alpha-arsenic(III) telluride (C2/m, No. 12), Mo at the As position (6-fold site), 25% Mo
functional: r2SCAN+rVV10
lattice parameter along the a axis: 14.50 angstrom
b: 3.800 angstrom
cell parameter along the c axis: 10.12 angstrom
mean dopant-site bond length (CN = 6): 2.746 angstrom
relative variation of the volume per atom: -5.532 %

tetragonal CaP₃Rh₄ (P4/mmm, No. 123), neutral Rh vacancy, 32-atom cell, from the pure elements
functional: r2SCAN meta-GGA
formation energy E_f: 1.7 eV

tetragonal CdFrP (P4/nmm, No. 129)
functional: HSE06 hybrid DFT
calculated bandgap energy: 0.8 eV

monoclinic ClSbSe (P2₁/m, No. 11), freestanding sheet, 1 layer
functional: EV93
calculated bandgap energy: 1.5 eV

(010) monoclinic Cu₅Sb surface (C2/m, No. 12), 5.6 Å film
functional: GGA-PBEsol
average DOS within approximately ±0.2 eV of the Fermi level: 0.327 states/eV per atom

rhombohedral Ag₄GeSb₃Te₈ (R-3m, No. 166), neutral Ag vacancy (site 2 of 2), 32-atom cell
functional: r2SCAN+SOC
average DOS within approximately ±0.4 eV of the Fermi level: 0.332 states/eV per atom

(110) tetragonal MoTa₅ surface (P4/mmm, No. 123), 4.6 Å film
functional: r2SCAN meta-GGA
surface energy: 2.7 J m-2

monoclinic KO₃Ru (P2₁/c, No. 14)
functional: GGA-PBEsol
remark: doubtful: the cell isn't fully relaxed
volume: 20 Å^3/atom

(100) monoclinic MoN₃Zr₂ surface (C2/m, No. 12), 5.7 Å film
functional: BEEF-vdW
workfunction: 3.6 eV

tetragonal BiO₂Sc₂ (I4/mmm, No. 139)
functional: WC
volume: 17 Å^3/atom

monoclinic O₁₂Ru₂Y₅ (C2/m, No. 12)
functional: GGA-PBEsol
remark: doubtful: differences from other cells or methods may come from unequal k-meshes, smearings or other settings
largest local spin magnetic moment μ_spin: 1.246 μB

(010) orthorhombic tellurium surface (P2₁2₁2₁, No. 19), 12.7 Å film
functional: HISS+SOC
VBM depth below vacuum: 4.9 eV
measured: Te (P3121): ionisation energy = 4.9 eV (sum of gap and electron affinity)

monoclinic AuBaS₃Sc (P2₁/m, No. 11)
functional: HSE06 hybrid DFT
lattice parameter along the a axis: 8.056 angstrom
b: 3.967 angstrom
cell parameter along the c axis: 9.109 angstrom
ρ_calc: 5.685 g/cm³
average nearest-neighbor distance ⟨d_NN⟩: 2.623 angstrom
conventional unit cell angle β: 107.4 degrees

(010) orthorhombic BeCdSe₂ surface (Pmc2₁, No. 26), 13.9 Å film
functional: PBEsol+D3(BJ)
electron affinity (EA): 3.8 eV

(110) tetragonal Au₄Nb surface (I4/m, No. 87), 13.5 Å film
functional: HSE06 hybrid DFT
remark: doubtful: it includes the strain energy of another functional's geometry
surface energy: 1.1 J m-2

orthorhombic BaCo₂S₃ (Cmcm, No. 63), Cl at the S position (4-fold site), 1 in 12
functional: PBEsol+DMFT
highest long-lived on-site d-electron moment in the paramagnetic (PM) phase: 1.533 μB
largest instantaneous d-electron local moment: 1.854 μB

monoclinic AlS₃SeTa (C2/m, No. 12)
functional: rev-vdW-DF2
ΔE_f: -1.0 eV atom⁻¹

stannite Cu2ZnGeSe4 (I-42m), In substituting for Zn, 1 in 4
functional: GGA-PBEsol
ΔE_sub: 0.6 eV

CsRbTlBi (Imm2), (010) surface, 9.4 Å film
functional: r2SCAN+SOC
remark: doubtful: it includes the strain energy of another functional's geometry
surface energy: 0.3 J m-2

orthorhombic NbO₈TaV₂ (Cmm2, No. 35)
functional: r2SCAN meta-GGA
average DOS within approximately ±0.4 eV of the Fermi level: 0.162 states/eV per atom
near-E_F spin polarization: 99.85 %
largest local spin magnetic moment μ_spin: 1.823 μB

La2Ir3RhGe4 (P-4m2), neutral Ge vacancy (site 1 of 3), 30-atom cell
functional: r2SCAN meta-GGA
average displacement of first-nearest-neighbor atoms away from the defect site: -0.025 angstrom
largest host-atom relaxation distance: 0.110 angstrom

(11-20) trigonal AlInNSb surface (P3m1, No. 156), 7.8 Å film
functional: r2SCAN meta-GGA
surface energy: 0.2 J m-2

Sc4AsS3 (I4/mmm)
functional: GGA-PBEsol
bulk elastic modulus: 105 GPa

rhombohedral Al₂Co₃Mo₃ (R32, No. 155), Si at the Al position, 1 in 8
functional: MACE-MPA-0 (machine-learned potential)
ΔE_sub: 0.0 eV

tetragonal BiCa₈Sb₅ (I-4, No. 82), In at the Sb position (site 1 of 2), 1 in 10
functional: r2SCAN meta-GGA
lattice parameter along the a axis: 9.579 angstrom
cell parameter along the c axis: 9.471 angstrom
mean dopant-site bond length (CN = 8): 3.535 angstrom
relative variation of the volume per atom: 1.299 %

(101) tetragonal Ba₅O₄ surface (I4/m, No. 87), 9.3 Å film
functional: GGA-PBEsol
workfunction: 2.3 eV

monoclinic Ag₇Cu₂ (C2/m, No. 12), neutral Cu antisite on the Ag site (site 2 of 4), 36-atom cell
functional: r2SCAN meta-GGA
average DOS within approximately ±0.4 eV of the Fermi level: 0.272 states/eV per atom

rhombohedral N₈TaY₃Zr₃ (R-3m, No. 166), Nb at the Zr position, 1 in 12
functional: HSE06 hybrid DFT
remark: doubtful
ΔE_sub: 1.4 eV

monoclinic Ag₂CuNi₃O₆ (C2/m, No. 12)
functional: CHGNet 0.3.0 (machine-learned potential)
maximum zone-centre vibrational frequency of the computational cell: 496.7 1/cm
enthalpy of mixing ΔH_mix from the R-3m end members CuNiO₂ and AgNiO₂: 5.295 meV atom⁻¹

orthorhombic Ag₄GaSb₂Sn (Pmm2, No. 25)
functional: GGA-PBEsol
volume: 20 Å^3/atom

(010) orthorhombic PtSi₂ surface (Pnnm, No. 58), 12.0 Å film
functional: r2SCAN+SOC
workfunction: 4.8 eV

(001) cubic AsIrTe surface (P2₁3, No. 198), 15.4 Å film
functional: BLYP
remark: doubtful: it includes the strain energy of another functional's geometry
surface energy: 0.8 J m-2